Computed values

an interstitial Ga atom in organosilicate glass (SiCOH) with CH3:Si = 1:1 (charge state +1, averaged over cells) was studied in r2SCAN meta-GGA (remark: the glass is a bond-switching model), where its strain energy of the glass (at the transition state of migration) equals 0.67 eV.